First-principles data

Crystal & Symmetry & Case & Method & Remark & Result \\
\hline
2H-tungsten diselenide & P6_3/mmc & H–O defect pair (H_i–O_Se), 2H polytype, at the measured lattice, charge +1, atom: W with 1 O at 2.19 Å and 5 Se at 2.51 to 2.53 Å, 2.2 Å from the defect & HSE06 ΔSCF on r2SCAN geometries & such values missed their lab check, which had only other elements & W 4f XPS chemical shift relative to the defect-free host 0.70 eV \\
a-HfO2/1L-WSe2 heterostructure & - & W atom (bonded to 5 Se at 2.49 to 2.54 Å and 1 W at 3.09 Å; 2.5 Å from the defect's centre; 3.1 Å into the monolayer WSe2 from the interface) at a Se vacancy (charge -1; spin moment 1 μB; 1.6 Å into the monolayer WSe2 from the interface) in a stack & HSE06 ΔSCF on HSE06+D3(BJ) geometries & atoms' shifts narrowly missed their lab check; one small model of the interface; the mean of any spin-split line & EB(W 4f, with defect) − EB(W 4f, same atom without defect) -0.73 eV \\
2H-tungsten disulfide & - & N–N defect pair (N_S–N_S), 2H polytype, at the measured lattice, charge 0, atom: W with 2 N at 2.01 Å and 4 S at 2.42 to 2.45 Å, 2.0 Å from the defect & HSE06 ΔSCF on r2SCAN geometries & such values missed their lab check, which had only other elements & W 4f XPS chemical shift relative to the defect-free host 0.19 eV \\
InGaZnO4 & P2/m & W on In's site next to interstitial F, Ga and Zn ordered in rows, charge +2, on the In site with 6 O at 2.17 to 2.23 Å, atom: W with 6 O at 1.75 to 2.09 Å, part of the defect & HSE06 ΔSCF on r2SCAN geometries & such values missed their lab check, which had only other elements & W 4f core-level binding energy shift relative to substitutional W on the Ga site in charge state +3 -0.78 eV \\
gallium nitride & - & W interstitial defect, charge +4, atom: W with 5 N at 1.78 to 2.24 Å and 5 Ga at 2.42 to 2.65 Å, part of the defect & PBEsol ΔSCF on r2SCAN geometries & such values missed their lab check, which had only other elements; the reference defect: metastable, as the same atoms form a lower defect & W 4f binding energy minus that of interstitial tungsten in charge state 0 4.12 eV \\